Calculations on C_N at the 180° domain wall parallel to (11-20) in hexagonal wurtzite AlN (armchair inversion domain wall, charge state q = -1, areal defect density 1/(107 Å²), flat-wall motion) with LDA on r2SCAN+rVV10 geometries (remark: not checked against measurements; uncorrected for its images' field, which can attract the wall) yield an energy barrier for the domain wall to step through the defect in the easier direction of 1.787 eV, a harder-direction activation barrier for a domain-wall step across the defect of 1.787 eV, a maximum cumulative energy rise as the domain wall passes the defect, easier direction of 1.994 eV and a largest overall uphill energy for the domain wall to get past the defect, harder of the two directions of 1.994 eV.